First-principles data

r²SCAN gives La3Pd7Cu2 in R-3m an electric field gradient (EFG) V_zz at copper nuclei of -4.99 ×10²¹ V/m², a quadrupole asymmetry parameter for copper of 0.00, a size of the Cu NMR quadrupolar coupling C_Q of 26.5 MHz and a Cu NQR frequency ν_NQR (highest line) of 13.3 MHz. HSE06 gives tetragonal KReO₂F₄ in P4̄2₁m a calculated minimum vertical gap between the valence and conduction bands of 5.09 eV, a calculated E_g (with SOC) of 4.97 eV and a calculated spin-orbit-corrected direct band-gap energy of 4.97 eV. r²SCAN predicts that Ti8IrSn2 in Immm has a DOS at the Fermi level of 0.82 per eV per atom. r2SCAN+U gives trigonal KPbNpCl₆ in P3̄1c a mean atoms-in-molecules (AIM) basin volume for K of 22.8 Å3, a mean atoms-in-molecules (AIM) basin volume for Pb of 24.6 Å3, a mean atoms-in-molecules (AIM) basin volume for Np of 21.3 Å3 and a mean atoms-in-molecules (AIM) basin volume for Cl of 37.6 Å3. r2SCAN+rVV10 predicts that triclinic (H₃O)TcO₄ in P1 has an electron effective mass along [110] of 2.8 mₑ, a conduction-band effective mass at 3° from [11̄0] of 3.2 mₑ and a m_e* (⊥ ab) of 18 mₑ. r2SCAN+U predicts that monoclinic K₃BaCe₂O₆ in C2/m has a distance between the nearest cerium and oxygen atoms of 2.36 angstrom, a distance between the nearest barium and oxygen atoms of 2.67 angstrom and a distance between the nearest potassium and oxygen atoms of 2.69 angstrom. r²SCAN gives orthorhombic Rh₂Zn₅Ga in Pbam a L* of 73, a colour parameter a* of 7, a CIELAB b* of 5 and a CIELAB chroma C* of 9. r²SCAN predicts that tetragonal Pd₉CuAl₂ in P4/mmm has an atomic volume of 14.4 Å³ per atom. r2SCAN+rVV10 shifted to the HSE06 gap gives tetragonal Rb₂CaH₂Cl₂ in I4/mmm a lowest photon energy with direct absorption coefficient α_dir ≥ 1 μm⁻¹ of 5.02 eV, a calculated absorption onset relative to the band gap of 0.01 eV, a lowest photon energy with direct absorption coefficient α_dir ≥ 10 μm⁻¹ of 5.90 eV, a direct contribution to the absorption coefficient at 589 nm of 0.00 per μm and a limiting efficiency of a 0.5-micrometre-thick solar cell based on the direct absorption spectrum of 0.0 %. r²SCAN predicts that hexagonal V₂Cu₃Sb₄ in P6₃/mmc has a distance between the nearest vanadium and antimony atoms of 2.61 angstrom, a Cu–Cu nearest-neighbor distance of 2.65 angstrom and a V–V nearest-neighbor distance of 2.65 angstrom. r2SCAN+rVV10 predicts that orthorhombic SrAlBi in Pnma has an imaginary part of the interband dielectric function at 0.5 eV of 7.5, an imaginary part of the interband dielectric function at 0.75 eV of 5.1, an imaginary part of the interband dielectric function at 1 eV of 4.5, an imaginary part of the interband dielectric function at 1.25 eV of 7.6, an imaginary part of the interband dielectric function at 1.5 eV of 14 and an imaginary part of the interband dielectric function at 2 eV of 19. r2SCAN+U gives monoclinic La₃Mn₄CmO₁₂ in Pm an E_form of -2.97 eV/atom.